1. InPtRhTi (I-4m2), (112) slab, terminated by InPtRhTi over InPtRhTi: r²SCAN outer atoms move out from slab middle (In) 0.36 Å, outer atoms move out from slab middle (Pt) -0.07 Å, outer atoms move out from slab middle (Rh) -0.15 Å, outer atoms move out from slab middle (Ti) -0.20 Å
2. Sr2Ir5B4 (Fmmm), (010) surface, ending in half a plane of Sr2Ir over 2 B: r²SCAN outer atoms move out from slab middle (Sr) -0.12 Å, outer atoms move out from slab middle (Ir) -0.17 Å
3. CuSiZr (Pnma), (101) slab, terminated by Zr2Si over Cu: r²SCAN outer atoms move out from slab middle (Zr) -0.12 Å, outer atoms move out from slab middle (Si) -0.05 Å
4. Ta2MoO6 (C2/m), (110) surface, ending in O over O and Ta: r²SCAN outer atoms move out from slab middle (O) -0.04 Å
5. MgTaN2 (I41/amd), (001) surface, ending in MgTaN2 over MgTaN2: r²SCAN outer atoms move out from slab middle (N) 0.03 Å, outer atoms move out from slab middle (Mg) 0.04 Å, outer atoms move out from slab middle (Ta) -0.17 Å
6. GeInS3 (P-31m), (2-1-15) slab, terminated by Ge0.5S1.5 (out of GeInS3) over InGe0.5S1.5 (out of GeInS3) and GeInS3: r²SCAN+rVV10 outer atoms move out from slab middle (Ge) -1.01 Å
7. BaY2NiO5 (Immm), (011) surface, ending in half a plane of Ba over O: r²SCAN+U outer atoms move out from slab middle (Ba) -0.22 Å
8. GaRhY (Pnma), (001) slab, terminated by Y over Rh: r²SCAN outer atoms move out from slab middle (Y) -0.13 Å